DFT results

At the the study of a defect in HSE06 (with r2SCAN's lattice and size correction) level, a bromine substitutional on oxygen (Br_{O}) in rhombohedral Al2 Mg1 O4 (R3m) shows a bromine donor binding energy below the conduction band edge with the HSE06 hybrid functional of 0.96 eV and a deepest defect level from the nearest band edge (HSE06) of 0.96 eV.
According to a hydrogen-like model (on r2SCAN+rVV10's band mass), a bromine substitutional on sulfur (Br_{S}) in trigonal Ac2 S2 Te1 (P3̄m1) (remark: a hydrogen-like estimate) has a bromine donor binding energy below the conduction band edge with the HSE06 hybrid functional of 0.04 eV and a deepest defect level from the nearest band edge (HSE06) of 0.04 eV.
At the the study of a defect in HSE06 (with r2SCAN's lattice and size correction) level, a bromine substitutional on sulfur (Br_{S}) in rhombohedral Be1 S1 (R3m) shows a bromine donor binding energy below the conduction band edge with the HSE06 hybrid functional of 0.45 eV, a defect acceptor charge transition level (CTL) relative to E_V from the HSE06 hybrid functional of 4.00 eV and a deepest defect level from the nearest band edge (HSE06) of 0.45 eV.
According to the study of a defect in HSE06 (with r2SCAN+rVV10's lattice and size correction), a bromine substitutional on tellurium (Br_{Te}) in trigonal Al3 Te6 Y1 (P3̄1c) has a bromine donor binding energy below the conduction band edge with the HSE06 hybrid functional of 0.51 eV, a defect acceptor charge transition level (CTL) relative to E_V from the HSE06 hybrid functional of 2.11 eV and a deepest defect level from the nearest band edge (HSE06) of 0.51 eV.
According to the study of a defect in HSE06 (with r2SCAN's lattice and size correction), a bromine substitutional on oxygen (Br_{O}) in monoclinic Cd2 F1 O4 P1 (C2/c) has a bromine donor binding energy below the conduction band edge with the HSE06 hybrid functional of 0.62 eV, a defect acceptor charge transition level (CTL) relative to E_V from the HSE06 hybrid functional of 3.70 eV and a deepest defect level from the nearest band edge (HSE06) of 0.62 eV.
According to the study of a defect in HSE06 (with r2SCAN+rVV10's lattice and size correction), Br on S's site in 2H-SnS2 (P-3m1) has a bromine donor binding energy below the conduction band edge with the HSE06 hybrid functional of 0.07 eV, a defect acceptor charge transition level (CTL) relative to E_V from the HSE06 hybrid functional of 2.34 eV and a deepest defect level from the nearest band edge (HSE06) of 0.07 eV.